{"compound": "cubic double perovskite ScPb₂SbO₆", "method": "SevenNet-l3i5 (machine-learned potential)", "volume [Å³ per atom]": 13.7}
{"compound": "ScGaAl₂N₄", "space_group": "P4̄2m, tetragonal", "system": "-0.8% equibiaxial strain in (001)", "method": "B3LYP", "computed band gap [eV]": 4.83}
{"compound": "SnSiGe2", "space_group": "P-4m2", "method": "DFT (PBE)", "bulk modulus [GPa]": 57}
{"compound": "Sc3AlN4", "space_group": "I4/mmm", "system": "+1% biaxial strain in the (001) plane, other dimensions held", "method": "DFT (PBEsol)", "lowest optical phonon at the zone centre (negative if imaginary) [cm⁻¹]": -73.15}
{"compound": "TlCl", "space_group": "Fm-3m", "method": "PBEsol+SOC", "computed smallest direct gap [eV]": 1.911, "observed": "TlCl (CsCl structure, Pm-3m): smallest direct gap 3.41 eV (4.2 K, X6+ to X6-)"}
{"compound": "Cu₂CdSnO₄", "space_group": "P3̄m1, trigonal", "method": "DFT (PBE)", "net magnetic moment [μB per atom]": 0.00}
{"compound": "Co₂NiSi₆", "space_group": "P3̄m1, trigonal", "system": "+1.2% equibiaxial strain in (112̄0)", "method": "MACE-MPA-0 (machine-learned potential)", "energy relative to the unstrained cell [meV/atom]": 3.585, "mean in-plane stress, positive in tension [GPa]": 3.539}
{"compound": "Hf2ZrTi2S10", "system": "sheet", "method": "DFT (PBEsol)", "lattice constant a [Å]": 6.092, "lattice constant b [Å]": 17.58, "mean distance to the nearest neighbour [Å]": 2.450, "height between the outermost atoms [Å]": 2.891, "shortest distance from S to its first shell of neighbours [Å]": 2.425, "longest distance from S to its first shell of neighbours [Å]": 2.539}